Simulation summary

[MACE-MPA-0 (machine-learned potential)] FeCoNi2B4 [Pm]: cell volume per atom = 7.9 Å³ per atom
[DFT-PBEsol] Cu4ZnCdAl2Te8 [#38]: cell volume per atom = 27.2 Å³ per atom
[hybrid DFT (HSE06)] HfMo5 [#65]: cell volume per atom = 16.2 Å³ per atom
[DFT (r2SCAN)] LiScTe2 [#164]: cell volume per atom = 26.0 Å³ per atom